- CdPb6STe6 [R3m], -0.5% biaxial strain in the (0001) plane: DFT-r2SCAN ε_zz (z normal to the (0001) plane) 0.528 %
- Pb2In2S3Po2 [P-3m1], +0.8% biaxial strain in the (0001) plane: r2SCAN+rVV10 ε_zz (z normal to the (0001) plane) -0.818 %
- Sc2SeTe2 [R-3m], +2.4% biaxial strain in the (0001) plane: r2SCAN+rVV10 ε_zz (z normal to the (0001) plane) -1.327 %
- NbMo6 [R-3m], -1.2% biaxial strain in the (0001) plane: DFT-r2SCAN ε_zz (z normal to the (0001) plane) 1.274 %
- TlGaF6 [R-3], +1.5% biaxial strain in the (0001) plane: DFT-HSE06 ε_zz (z normal to the (0001) plane) -0.877 %
- InSiTe3 [P-31m], -0.5% biaxial strain in the (0001) plane: HSE06+D3 ε_zz (z normal to the (0001) plane) 0.401 %
- Zr2Hf2CN3 [P3m1], +1.5% biaxial strain in the (0001) plane: DFT-r2SCAN ε_zz (z normal to the (0001) plane) -0.515 %
- InGeP [P3m1], +1.5% biaxial strain in the (0001) plane: DFT-HSE06 ε_zz (z normal to the (0001) plane) -0.585 %
- Pt2CoTi3Si3 [P3m1], +1% biaxial strain in the (0001) plane: DFT-r2SCAN ε_zz (z normal to the (0001) plane) -0.977 %
- Zr4S2Se5Te [P3m1], -1.5% biaxial strain in the (0001) plane: r2SCAN+D3(BJ) ε_zz (z normal to the (0001) plane) 0.706 %
- Cu4PdSr [P-6m2], +0.75% biaxial strain in the (0001) plane: DFT-r2SCAN ε_zz (z normal to the (0001) plane) -0.615 %
- Sn2VHfS8 [P3m1], -0.5% biaxial strain in the (0001) plane: rev-vdW-DF2 ε_zz (z normal to the (0001) plane) 0.342 %
- D019 V3Sn [P63/mmc], -1.5% biaxial strain in the (0001) plane: DFT-r2SCAN ε_zz (z normal to the (0001) plane) 1.095 %
- Zr3S2Se2Te2 [P-3m1], +1% biaxial strain in the (0001) plane: r2SCAN+D3(BJ) ε_zz (z normal to the (0001) plane) -0.534 %
- In3Co4Mn [R-3m], +0.5% biaxial strain in the (0001) plane: DFT-PBEsol ε_zz (z normal to the (0001) plane) -0.325 %
- Hf2N2Se [P6_3/mmc], -1.6% biaxial strain in the (0001) plane: DFT-r2SCAN ε_zz (z normal to the (0001) plane) 1.133 %
- Al3GaSbAs3 [P3m1], +2.4% biaxial strain in the (0001) plane: DFT-HSE06 ε_zz (z normal to the (0001) plane) -0.965 %
- Sn6Ge5Si [P3m1], -0.8% biaxial strain in the (0001) plane: DFT-r2SCAN ε_zz (z normal to the (0001) plane) 0.381 %
- 3R-Ta2CS2 [R-3m], +2% biaxial strain in the (0001) plane: r2SCAN+D3(BJ) ε_zz (z normal to the (0001) plane) -1.371 %
- TaHfSe4 [P-3m1], +0.5% biaxial strain in the (0001) plane: r2SCAN+D3(BJ) ε_zz (z normal to the (0001) plane) -0.216 %
- Cu5AgNi [R3m], +1% biaxial strain in the (0001) plane: DFT-r2SCAN ε_zz (z normal to the (0001) plane) -0.776 %
- Pt2HfSe5Te [P3m1], +0.75% biaxial strain in the (0001) plane: r2SCAN+rVV10 ε_zz (z normal to the (0001) plane) -1.100 %
- Zn4CdS2Se3 [R3m], -1.2% biaxial strain in the (0001) plane: DFT-HSE06 ε_zz (z normal to the (0001) plane) 0.772 %
- Cu2MoCl6 [R-3], +0.75% biaxial strain in the (0001) plane: r2SCAN+D3(BJ) ε_zz (z normal to the (0001) plane) -0.266 %
- In2CuNi2 [P-3m1], -3% biaxial strain in the (0001) plane: DFT-r2SCAN ε_zz (z normal to the (0001) plane) 3.143 %
- Ti2TaSe4Te2 [P3m1], -1% biaxial strain in the (0001) plane: r2SCAN+D3(BJ) ε_zz (z normal to the (0001) plane) 0.447 %
- Ni6Ti7 [R-3m], -0.75% biaxial strain in the (0001) plane: DFT-r2SCAN ε_zz (z normal to the (0001) plane) 0.646 %
- V2Nb2Ti3N7 [R3m], +1.5% biaxial strain in the (0001) plane: DFT-r2SCAN ε_zz (z normal to the (0001) plane) -1.429 %
- Mn2S3 [R-3c], -1% biaxial strain in the (0001) plane: DFT-PBEsol ε_zz (z normal to the (0001) plane) 1.036 %
- Sn5S7 [P-3m1], +1.6% biaxial strain in the (0001) plane: r2SCAN+rVV10 ε_zz (z normal to the (0001) plane) -1.928 %
- LaLuAsBi [R3m], -1.5% biaxial strain in the (0001) plane: DFT-r2SCAN ε_zz (z normal to the (0001) plane) 1.284 %
- VIn3O7 [R3m], +1% biaxial strain in the (0001) plane: DFT-HSE06 ε_zz (z normal to the (0001) plane) -1.091 %